compound & space group & system & method & computed band gap [eV] \\
\hline
ordered PbS0.8Se0.2(100) slab & Immm, orthorhombic & slab thickness = 4.3 Å & GGA-PBE & 1.6 \\
BaAlSiH & P3m1 & (11-20) surface, 10.8 Å film & HSE03 & 0.8 \\